Within r²SCAN on r²SCAN+rVV10 geometries, a free-standing (101) film of 6 cation layers cut from tetragonal (P42/nmc) Hf0.5Zr0.5O2 (indexed on a 3.6 × 3.6 × 5.2 Å cell, Hf and Zr in alternate planes, bare, doped with 1 Ce for Hf per 45 Å² cell, dopants in the outermost cation layer) (remark: the same calculation in r2SCAN+rVV10 missed its lab check) is found to have a Ce segregation energy relative to the film centre, negative when favourable of -1.106 eV per Ce.